r2SCAN+rVV10 run on Y3Ag [Pnma] finished: density ρ = 5.43 g/cm3, energy relative to competing phases = 35 meV atom⁻¹, energy of cohesion = 4.18 eV/atom, electronic DOS g(EF) = 0.60 per eV per atom
r2SCAN+rVV10 run on HgTe [F-43m] finished: density ρ = 7.83 g/cm3, energy relative to competing phases = -160 meV atom⁻¹, energy of cohesion = 1.76 eV/atom, electronic DOS g(EF) = 0.00 per eV per atom; vs experimental value: density = 8.17 g/cm³, cohesive energy = 1.64 eV per atom
r2SCAN run on BaTiOF4 [Pbcm] finished: density ρ = 4.70 g/cm3, energy relative to competing phases = -25 meV atom⁻¹, energy of cohesion = 5.78 eV/atom
r2SCAN+U run on SrMnF6 [R-3] finished: density ρ = 3.67 g/cm3, energy relative to competing phases = 30 meV atom⁻¹; vs experimental value: SrMnF6 (BaGeF6 type, R-3m): density = 4.43 g/cm³ (powder, X-ray density)
r2SCAN run on perovskite YVO3 [Pnma] finished: density ρ = 5.56 g/cm3, energy relative to competing phases = -41 meV atom⁻¹, energy of cohesion = 6.77 eV/atom
r2SCAN+U run on SrZnCr(PO4)2 [P-1] finished: density ρ = 4.22 g/cm3, energy relative to competing phases = 37 meV atom⁻¹
rev-vdW-DF2 run on In2SnSe4 [Cccm] finished: density ρ = 5.61 g/cm3, energy relative to competing phases = 32 meV atom⁻¹
r2SCAN run on KBaTa2O6 [Fm-3m] finished: density ρ = 7.97 g/cm3, energy relative to competing phases = 1 meV atom⁻¹, energy of cohesion = 6.65 eV/atom, electronic DOS g(EF) = 0.18 per eV per atom